Calculations on MgCu2SiSe2S2 [Fmm2, No. 42] (at 300 K) with r²SCAN yield an ω at 50% κ_ph accumulation of 36 cm-1 and an ω at 90% κ_ph accumulation of 107 cm-1.
Calculations on FeB-type zirconium monogermanide with r²SCAN yield a thermal expansion coefficient along the a axis at 300 K of 9.9 ppm/K, a coefficient of linear thermal expansion (CLTE) parallel to b at 300 K of 10.9 ppm/K and a lattice thermal expansion coefficient (1/c)(dc/dT) at 300 K of 7.2 ppm/K.
With r²SCAN, we obtain for Cu2SrSb2 [P4/nmm, No. 129] a vibrational free energy at 50 K of 19 meV atom⁻¹, a vibrational free energy at 100 K of 13 meV atom⁻¹, a vibrational free energy at 200 K of -14 meV atom⁻¹, a vibrational free energy at 298 K of -54 meV atom⁻¹, a vibrational free energy at 600 K of -218 meV atom⁻¹ and a vibrational free energy at 1000 K of -496 meV atom⁻¹.
Calculations on C24H20BCs (caesium tetraphenylborate) [I-42m, No. 121] with r2SCAN and r2SCAN+rVV10 (remark: signs depend on the cell's orientation) yield an ionic contribution to the clamped EO tensor element r41 of -0.24 pm/V and an ionic contribution to the clamped EO tensor element r63 of -0.22 pm/V.
Calculations on C7H5Br2O2Re [P2_1/m, No. 11] with r2SCAN+rVV10 yield an average on-site force constant of Re of 614 N/m, an average on-site force constant of H of 230 N/m, an average on-site force constant of C of 747 N/m, an average on-site force constant of O of 571 N/m and an average on-site force constant of Br of 73 N/m.
Calculations on the XPS O 1s signal of wolframite-type magnesium molybdate (reference: IrO2, in space group 136) with r²SCAN yield a binding energy below the valence band edge of 527.98 eV, a XPS chemical shift of -2.02 eV, an initial-state term of the binding energy shift ΔE_B of -3.29 eV and a final-state contribution to the core-level shift of 1.27 eV.
Calculations on BaMg3C4O12 [R32, No. 155] with r²SCAN yield a root-mean-square displacement of Ba along one axis at 298 K of 0.094 Å, a root-mean-square displacement of Mg along one axis at 298 K of 0.083 Å, a root-mean-square displacement of C along one axis at 298 K of 0.080 Å and a root-mean-square displacement of O along one axis at 298 K of 0.101 Å.
With r²SCAN, we obtain for GeB3 [Imma, No. 74] a Fröhlich α (electrons) of 0.199, an E_b (electron polaron) of 6.7 meV, an electron polaron mass of 0.55 mₑ and a mean LO phonon frequency ω_LO of 34 meV.